DFT results

## ordered Si0.875Ge0.125 (Cm, #8)
rSCAN results
remark: doubtful: it includes the strain energy of another functional's geometry
E_form: 0.0 eV/atom

## CuAu-I-type MnPd
DFT-PBE results
DOS within ~0.4 eV of EF: 0.463 states/eV per atom
maximum local spin moment: 3.827 μ_B
lab value: MnPd (CuAuI type, P4/mmm): ordered moment = 4.4 μB (for Mn, 298 K, neutron diffraction)